First-principles data

## MnGeBr4 [No. 12]
r2SCAN+U+rVV10 results
conduction-band mass along the layers: 0.38 m_e
m_e* (DOS): 1.2 m_e
300 K effective density of conduction-band states N_C: 3.2e+19 cm^-3
energy distance to the next-lowest conduction band with the same spin orientation: 0.21 eV
hole effective mass: 1.3 m_e
in-plane hole effective mass: 1.1 m_e